Relaxed structures from a DFT study of SF6 adsorbed on fluorinated bixbyite Y2O3(111), with 3.1 bridging F per nm²

They can include metastable forms and reference structures, such as a clean host or a free molecule. Learned potentials proposed many of the starting structures, and made any amorphous part.

A slab (F18O66SY48), relaxed in r2SCAN+rVV10 with the first 43 atoms held:
133
Lattice="14.9658 0 0 -7.4829 12.9608 0 0 0 30" pbc="T T F"
F 4.047 0.017 5.001
F 12.923 3.493 5
F 5.474 9.456 5.006
F 0.049 6.609 5.212
F -1.782 9.61 5.212
F 1.732 9.696 5.212
O 3.622 6.319 5.573
O -3.82 6.661 5.574
O 0.197 12.935 5.573
O 10.936 0.109 5.799
O 9.258 3.16 5.781
O 2.113 3.43 5.799
O 5.593 3.358 5.781
O 7.597 6.435 5.781
O 9.4 9.412 5.8
Y -1.974 5.538 6.064
Y 3.67 8.479 6.064
Y -1.698 11.896 6.064
Y 3.773 2.04 6.223
Y 7.346 2.067 6.154
Y 11.31 2.242 6.223
Y 9.499 5.325 6.154
Y 5.602 5.561 6.154
Y 7.366 8.671 6.223
Y 0 8.637 6.348
Y 1.764 5.469 6.401
Y -3.626 8.694 6.401
Y 1.86 11.75 6.401
Y 0.272 2.369 6.498
Y -5.563 11.536 6.499
Y 5.291 12.004 6.497
O 1.866 0.789 6.745
O 13.347 1.215 6.743
O 7.237 10.947 6.746
O 5.519 0.789 7.097
O 11.52 4.381 7.097
O -0.263 4.499 7.071
O 5.409 7.783 7.095
O 3.713 10.479 7.072
O -3.451 10.934 7.072
O -1.658 7.551 7.281
O 1.77 7.746 7.28
O -0.112 10.617 7.281
O 7.582 2.317 8.299
O 5.7 5.232 8.299
O 9.166 5.405 8.299
O 11.041 1.947 8.46
O 3.651 2.422 8.461
O 7.756 8.584 8.46
O 2.037 5.147 8.616
O -4.042 8.619 8.617
O 2.004 12.148 8.617
O 0.25 2.143 8.719
O -5.749 11.669 8.72
O 5.499 12.101 8.719
Y 2.118 0.932 9.098
Y 13.098 1.363 9.097
Y 7.233 10.657 9.098
Y 5.636 1.334 9.188
Y 10.991 4.21 9.188
Y 5.822 7.41 9.187
Y 0.004 4.322 9.3
Y 7.483 4.318 9.346
Y -3.739 10.792 9.301
Y 3.735 10.8 9.3
Y 9.148 1.227 9.455
Y 3.973 4.421 9.455
Y 1.873 7.275 9.508
Y 9.327 7.306 9.455
Y -2.117 7.697 9.508
Y 0.244 10.943 9.508
O -0.244 6.489 9.878
O 1.983 9.501 9.878
O -1.739 9.923 9.879
O 4.03 0.01 9.997
O 12.94 3.481 9.996
O 5.479 9.462 9.996
O 7.212 0.061 10.17
O 11.305 6.212 10.17
O 3.931 6.681 10.169
O 5.791 3.223 10.374
O 9.277 3.401 10.374
O 7.38 6.331 10.374
O 13.191 0.877 11.33
O 1.65 1.095 11.331
O 7.608 10.982 11.331
O 9.561 0.855 11.544
O 0.274 4.145 11.527
O 3.445 4.249 11.545
O 9.443 7.849 11.545
O -4.027 10.647 11.528
O 3.754 11.122 11.528
O 1.631 7.428 11.829
O -1.863 7.831 11.83
O 0.234 10.656 11.83
Y -0.251 6.267 12.111
Y 2.179 9.605 12.11
Y -1.927 10.042 12.111
Y -1.757 3.164 12.202
Y 5.619 9.854 12.203
Y -3.862 12.897 12.203
Y -7.483 12.959 12.257
Y 3.648 6.395 12.399
Y -3.766 6.601 12.4
Y 0.119 12.919 12.4
Y 9.365 3.068 12.524
Y 5.459 3.313 12.524
Y 7.624 6.573 12.524
Y 11.307 0.153 12.551
Y 1.964 3.089 12.551
Y 9.179 9.712 12.551
O -2.097 5.207 12.814
O 4.021 8.537 12.813
O -1.923 12.17 12.814
O 7.366 2.193 12.888
O 9.382 5.28 12.889
O 5.701 5.482 12.888
O 3.807 1.963 13.062
O 11.36 2.313 13.061
O 7.281 8.679 13.062
F -0.054 2.031 13.402
F 5.749 11.896 13.402
F -5.695 11.988 13.402
F 1.984 5.175 13.604
F -3.991 8.652 13.604
F 2.007 12.093 13.606
F -0.34 7.396 14.641
F 1.249 8.966 14.632
F -0.905 9.557 14.635
S 0.004 8.643 15.569
F 0.343 9.888 16.444
F 0.913 7.734 16.45
F -1.237 8.318 16.454

A slab (F18O66SY48), relaxed in r2SCAN+rVV10 with the first 43 atoms held:
133
Lattice="14.9658 0 0 -7.4829 12.9608 0 0 0 30" pbc="T T F"
F 4.047 0.017 5.001
F 12.923 3.493 5
F 5.474 9.456 5.006
F 0.049 6.609 5.212
F -1.782 9.61 5.212
F 1.732 9.696 5.212
O 3.622 6.319 5.573
O -3.82 6.661 5.574
O 0.197 12.935 5.573
O 10.936 0.109 5.799
O 9.258 3.16 5.781
O 2.113 3.43 5.799
O 5.593 3.358 5.781
O 7.597 6.435 5.781
O 9.4 9.412 5.8
Y -1.974 5.538 6.064
Y 3.67 8.479 6.064
Y -1.698 11.896 6.064
Y 3.773 2.04 6.223
Y 7.346 2.067 6.154
Y 11.31 2.242 6.223
Y 9.499 5.325 6.154
Y 5.602 5.561 6.154
Y 7.366 8.671 6.223
Y 0 8.637 6.348
Y 1.764 5.469 6.401
Y -3.626 8.694 6.401
Y 1.86 11.75 6.401
Y 0.272 2.369 6.498
Y -5.563 11.536 6.499
Y 5.291 12.004 6.497
O 1.866 0.789 6.745
O 13.347 1.215 6.743
O 7.237 10.947 6.746
O 5.519 0.789 7.097
O 11.52 4.381 7.097
O -0.263 4.499 7.071
O 5.409 7.783 7.095
O 3.713 10.479 7.072
O -3.451 10.934 7.072
O -1.658 7.551 7.281
O 1.77 7.746 7.28
O -0.112 10.617 7.281
O 7.581 2.318 8.299
O 5.699 5.233 8.299
O 9.164 5.405 8.298
O 11.041 1.947 8.46
O 3.652 2.421 8.46
O 7.756 8.584 8.46
O 2.037 5.147 8.616
O -4.042 8.619 8.617
O 2.003 12.147 8.617
O 0.25 2.142 8.72
O -5.749 11.669 8.72
O 5.499 12.102 8.72
Y 2.118 0.931 9.098
Y 13.098 1.364 9.098
Y 7.233 10.658 9.098
Y 5.636 1.333 9.188
Y 10.99 4.209 9.187
Y 5.82 7.411 9.187
Y 0.005 4.321 9.3
Y 7.482 4.319 9.346
Y -3.737 10.793 9.302
Y 3.734 10.801 9.302
Y 9.147 1.226 9.453
Y 3.973 4.421 9.454
Y 1.873 7.273 9.506
Y 9.326 7.306 9.455
Y -2.121 7.696 9.506
Y 0.244 10.941 9.51
O -0.243 6.488 9.877
O 1.982 9.498 9.876
O -1.738 9.924 9.883
O 4.031 0.011 9.997
O 12.94 3.482 9.997
O 5.478 9.464 9.997
O 7.212 0.059 10.171
O 11.301 6.21 10.168
O 3.929 6.68 10.17
O 5.792 3.222 10.374
O 9.276 3.402 10.373
O 7.378 6.332 10.374
O 13.193 0.88 11.33
O 1.651 1.095 11.331
O 7.61 10.983 11.33
O 9.562 0.858 11.54
O 0.275 4.149 11.529
O 3.445 4.247 11.543
O 9.443 7.85 11.545
O -4.024 10.648 11.527
O 3.749 11.123 11.532
O 1.628 7.423 11.837
O -1.873 7.824 11.812
O 0.238 10.655 11.84
Y -0.258 6.27 12.105
Y 2.183 9.595 12.108
Y -1.926 10.035 12.116
Y -1.756 3.166 12.204
Y 5.62 9.856 12.204
Y -3.859 12.895 12.204
Y 0.001 -0.001 12.257
Y 3.65 6.39 12.403
Y -3.768 6.6 12.397
Y 0.12 12.92 12.403
Y 9.364 3.069 12.523
Y 5.459 3.312 12.524
Y 7.623 6.575 12.524
Y 9.18 9.715 12.55
Y 11.305 0.158 12.553
Y 1.965 3.089 12.552
O -2.096 5.21 12.818
O 4.027 8.532 12.805
O -1.922 12.165 12.817
O 7.365 2.192 12.889
O 9.379 5.28 12.888
O 5.702 5.48 12.889
O 3.809 1.961 13.062
O 11.36 2.318 13.059
O 7.283 8.681 13.063
F -0.053 2.032 13.402
F 5.749 11.898 13.402
F -5.693 11.989 13.402
F 1.999 5.164 13.612
F -3.975 8.663 13.592
F 2.006 12.145 13.627
F -0.606 8.623 14.265
F 1.493 9.282 14.701
F -0.231 10.59 15.238
S 0.173 9.117 15.584
F 0.577 7.63 15.867
F -1.135 8.938 16.417
F 0.957 9.598 16.841

A slab (F18O66SY48), relaxed in r2SCAN+rVV10 with the first 43 atoms held:
133
Lattice="14.9658 0 0 -7.4829 12.9608 0 0 0 30" pbc="T T F"
F 4.047 0.017 5.001
F 12.923 3.493 5
F 5.474 9.456 5.006
F 0.049 6.609 5.212
F -1.782 9.61 5.212
F 1.732 9.696 5.212
O 3.622 6.319 5.573
O -3.82 6.661 5.574
O 0.197 12.935 5.573
O 10.936 0.109 5.799
O 9.258 3.16 5.781
O 2.113 3.43 5.799
O 5.593 3.358 5.781
O 7.597 6.435 5.781
O 9.4 9.412 5.8
Y -1.974 5.538 6.064
Y 3.67 8.479 6.064
Y -1.698 11.896 6.064
Y 3.773 2.04 6.223
Y 7.346 2.067 6.154
Y 11.31 2.242 6.223
Y 9.499 5.325 6.154
Y 5.602 5.561 6.154
Y 7.366 8.671 6.223
Y 0 8.637 6.348
Y 1.764 5.469 6.401
Y -3.626 8.694 6.401
Y 1.86 11.75 6.401
Y 0.272 2.369 6.498
Y -5.563 11.536 6.499
Y 5.291 12.004 6.497
O 1.866 0.789 6.745
O 13.347 1.215 6.743
O 7.237 10.947 6.746
O 5.519 0.789 7.097
O 11.52 4.381 7.097
O -0.263 4.499 7.071
O 5.409 7.783 7.095
O 3.713 10.479 7.072
O -3.451 10.934 7.072
O -1.658 7.551 7.281
O 1.77 7.746 7.28
O -0.112 10.617 7.281
O 7.581 2.317 8.299
O 5.7 5.233 8.299
O 9.165 5.405 8.298
O 11.041 1.947 8.46
O 3.652 2.421 8.46
O 7.755 8.584 8.46
O 2.037 5.146 8.615
O -4.042 8.619 8.617
O 2.003 12.146 8.617
O 0.25 2.142 8.719
O -5.749 11.669 8.72
O 5.498 12.102 8.72
Y 2.118 0.931 9.099
Y 13.098 1.364 9.098
Y 7.233 10.658 9.098
Y 5.637 1.333 9.188
Y 10.99 4.208 9.187
Y 5.821 7.411 9.187
Y 0.005 4.321 9.3
Y 7.482 4.318 9.346
Y -3.737 10.793 9.302
Y 3.734 10.801 9.302
Y 9.147 1.226 9.454
Y 3.974 4.42 9.453
Y 1.874 7.271 9.506
Y 9.326 7.306 9.455
Y -2.121 7.696 9.505
Y 0.244 10.941 9.511
O -0.243 6.488 9.876
O 1.982 9.497 9.876
O -1.738 9.924 9.883
O 4.031 0.011 9.997
O 12.94 3.482 9.997
O 5.478 9.464 9.997
O 7.212 0.058 10.172
O 11.301 6.209 10.168
O 3.93 6.679 10.169
O 5.792 3.222 10.373
O 9.276 3.401 10.373
O 7.379 6.332 10.374
O 13.193 0.88 11.331
O 1.65 1.095 11.331
O 7.61 10.982 11.33
O 9.562 0.857 11.54
O 0.275 4.15 11.529
O 3.446 4.246 11.542
O 9.443 7.85 11.546
O -4.026 10.648 11.526
O 3.748 11.121 11.533
O 1.63 7.421 11.836
O -1.873 7.823 11.81
O 0.238 10.651 11.844
Y -0.258 6.27 12.104
Y 2.183 9.593 12.107
Y -1.929 10.034 12.117
Y -1.756 3.165 12.204
Y 5.621 9.855 12.203
Y -3.859 12.895 12.204
Y 0.001 -0.001 12.257
Y 3.651 6.389 12.401
Y -3.768 6.599 12.396
Y 0.12 12.919 12.405
Y 9.364 3.069 12.523
Y 5.46 3.311 12.523
Y 7.623 6.575 12.524
Y 9.18 9.715 12.55
Y 11.304 0.157 12.554
Y 1.966 3.089 12.552
O -2.096 5.21 12.818
O 4.028 8.531 12.805
O -1.922 12.162 12.819
O 7.365 2.191 12.887
O 9.38 5.28 12.887
O 5.703 5.48 12.888
O 3.809 1.961 13.061
O 11.36 2.317 13.058
O 7.284 8.681 13.063
F -0.053 2.032 13.402
F 5.75 11.897 13.401
F -5.693 11.988 13.402
F 2.003 5.164 13.613
F -3.966 8.668 13.588
F 2.004 12.144 13.629
F -0.545 8.527 14.241
F 1.525 9.261 14.701
F -0.255 10.442 15.338
S 0.225 8.97 15.582
F 0.706 7.49 15.76
F -1.062 8.67 16.413
F 0.999 9.405 16.862

A slab (F18O66SY48), relaxed in r2SCAN+rVV10 with the first 43 atoms held:
133
Lattice="14.9658 0 0 -7.4829 12.9608 0 0 0 30" pbc="T T F"
F 4.047 0.017 5.001
F 12.923 3.493 5
F 5.474 9.456 5.006
F 0.049 6.609 5.212
F -1.782 9.61 5.212
F 1.732 9.696 5.212
O 3.622 6.319 5.573
O -3.82 6.661 5.574
O 0.197 12.935 5.573
O 10.936 0.109 5.799
O 9.258 3.16 5.781
O 2.113 3.43 5.799
O 5.593 3.358 5.781
O 7.597 6.435 5.781
O 9.4 9.412 5.8
Y -1.974 5.538 6.064
Y 3.67 8.479 6.064
Y -1.698 11.896 6.064
Y 3.773 2.04 6.223
Y 7.346 2.067 6.154
Y 11.31 2.242 6.223
Y 9.499 5.325 6.154
Y 5.602 5.561 6.154
Y 7.366 8.671 6.223
Y 0 8.637 6.348
Y 1.764 5.469 6.401
Y -3.626 8.694 6.401
Y 1.86 11.75 6.401
Y 0.272 2.369 6.498
Y -5.563 11.536 6.499
Y 5.291 12.004 6.497
O 1.866 0.789 6.745
O 13.347 1.215 6.743
O 7.237 10.947 6.746
O 5.519 0.789 7.097
O 11.52 4.381 7.097
O -0.263 4.499 7.071
O 5.409 7.783 7.095
O 3.713 10.479 7.072
O -3.451 10.934 7.072
O -1.658 7.551 7.281
O 1.77 7.746 7.28
O -0.112 10.617 7.281
O 7.582 2.317 8.299
O 5.7 5.233 8.298
O 9.164 5.404 8.298
O 11.041 1.946 8.46
O 3.652 2.421 8.46
O 7.755 8.584 8.46
O 2.037 5.147 8.615
O -4.043 8.62 8.616
O 2.003 12.146 8.618
O 0.25 2.142 8.72
O -5.749 11.669 8.72
O 5.498 12.102 8.72
Y 2.118 0.931 9.099
Y 13.098 1.364 9.098
Y 7.233 10.658 9.098
Y 5.637 1.333 9.188
Y 10.989 4.208 9.187
Y 5.821 7.411 9.187
Y 0.005 4.321 9.301
Y 7.482 4.318 9.346
Y -3.738 10.793 9.302
Y 3.734 10.8 9.302
Y 9.147 1.226 9.454
Y 3.974 4.42 9.453
Y 1.874 7.272 9.507
Y 9.325 7.305 9.455
Y -2.123 7.696 9.504
Y 0.244 10.941 9.511
O -0.244 6.489 9.876
O 1.982 9.497 9.878
O -1.738 9.925 9.883
O 4.031 0.01 9.997
O 12.941 3.483 9.997
O 5.479 9.464 9.996
O 7.212 0.058 10.172
O 11.3 6.209 10.167
O 3.93 6.679 10.169
O 5.792 3.221 10.373
O 9.276 3.401 10.373
O 7.378 6.332 10.374
O 13.193 0.88 11.331
O 1.651 1.094 11.331
O 7.61 10.982 11.33
O 9.562 0.857 11.541
O 0.275 4.152 11.531
O 3.446 4.245 11.541
O 9.442 7.85 11.545
O -4.026 10.648 11.526
O 3.749 11.121 11.533
O 1.629 7.421 11.839
O -1.878 7.824 11.807
O 0.236 10.651 11.842
Y -0.261 6.273 12.103
Y 2.183 9.595 12.109
Y -1.929 10.035 12.114
Y -1.756 3.167 12.205
Y 5.621 9.855 12.203
Y -3.859 12.895 12.204
Y 0.001 -0.001 12.258
Y 3.652 6.388 12.401
Y -3.77 6.599 12.396
Y 0.12 12.918 12.405
Y 9.364 3.068 12.523
Y 5.46 3.311 12.523
Y 7.623 6.574 12.524
Y 9.18 9.714 12.55
Y 11.305 0.157 12.553
Y 1.967 3.089 12.553
O -2.096 5.211 12.819
O 4.028 8.53 12.805
O -1.922 12.162 12.819
O 7.365 2.191 12.888
O 9.379 5.279 12.887
O 5.703 5.479 12.889
O 3.81 1.961 13.061
O 11.36 2.317 13.059
O 7.284 8.681 13.063
F -0.053 2.033 13.402
F 5.749 11.897 13.402
F -5.694 11.988 13.402
F 2.014 5.157 13.618
F -3.973 8.663 13.592
F 2.006 12.136 13.624
F -0.515 8.491 14.206
F 1.532 9.264 14.709
F -0.279 10.282 15.508
F 0.816 7.347 15.571
S 0.269 8.815 15.574
F -0.985 8.366 16.389
F 1.053 9.136 16.881
